Computed values

C10H14FeN4O12 [P-1], at 8 GPa by HSE06 → calculated bandgap 1.42 eV
2H delafossite AgAlO2 by HSE06 → calculated bandgap 2.91 eV; vs experiment: AgAlO2 (orthorhombic β, Pna21): band gap 2.95 eV
Ag2InGaSeTe3 [Cm], Cm order with 50% unlike pairs by r2SCAN-L → calculated bandgap 0.00 eV
GaAl4P2As3 [I-4m2] by PBEsol → calculated bandgap 1.35 eV
Tl2SCl4Br2 [#139] by LDA → calculated bandgap 1.83 eV
TaRh2 [#71], same cell size and shape as TaPd2 by HSE06 → calculated bandgap 0.00 eV
ordered In0.2Al0.8P0.8Sb0.2 [#160], biaxial ε∥ = +1%, (0001) plane by SCAN → calculated bandgap 0.64 eV
ordered NdIn0.5Ga0.5 [#123] by r2SCAN → calculated bandgap 0.00 eV
TiV2NbO8 [#21] by PBEsol → calculated bandgap 0.00 eV
Mg2CdSe3 [#12] by revPBE0 → calculated bandgap 2.13 eV
ordered In0.25Al0.75Sb0.625As0.375 [#156], biaxial ε∥ = -1%, (0001) plane by LDA → calculated bandgap 0.00 eV
AgCuHgGeSe4 [#40] by HSE06 → calculated bandgap 0.00 eV
V2Ni3 [Cmcm] by HSE06 → calculated bandgap 0.00 eV
Hf2TiNiSi4 [#25] by LDA → calculated bandgap 0.00 eV
NaHSe [#9] by HSE06 → calculated bandgap 3.63 eV
Pd6In [#148] by r2SCAN+D3(BJ) → calculated bandgap 0.00 eV
P [#205] by HSEsol → calculated bandgap 2.35 eV; vs experiment: P (black phosphorus, Cmce): band gap 0.3 eV (direct)
ordered Cs1.5Rb1.5Bi [#156] by HSE06 → calculated bandgap 0.28 eV
SrPbO2 [#164] by HSE06 → calculated bandgap 1.62 eV
MoTiSnS6 [#156] by HSE06 → calculated bandgap 0.00 eV
CoAgCu3 [#160], -3% (0001) biaxial strain, out-of-plane dimension fixed by r2SCAN → calculated bandgap 0.00 eV
MgCdZn4Te6 [#8] by mBJ → calculated bandgap 2.36 eV
ordered Ti2NiSi1.5Ge0.5 [#38] by HSEsol → calculated bandgap 0.00 eV
LuIrAl [#189] by HSEsol → calculated bandgap 0.00 eV
CuAgO3 [#5] by PBEsol → calculated bandgap 0.17 eV
WRu2Zn [#225] by HSEsol → calculated bandgap 0.00 eV
ordered In0.5Ga0.5BN2 [#1] by HSE06 → calculated bandgap 3.18 eV
Sc3Ti3Rh4In6 [#38] by r2SCAN → calculated bandgap 0.00 eV
ordered AuIn0.25Ga0.25Al0.5S2 [#38] by M06-HF → calculated bandgap 6.38 eV
Al3B3N5P [Cm] by rev-vdW-DF2 → calculated bandgap 1.11 eV
V2RuIrRh8 [#12] by mBEEF → calculated bandgap 0.00 eV
Cd3ZnSSe3 [P3m1] by SCAN0 → calculated bandgap 2.49 eV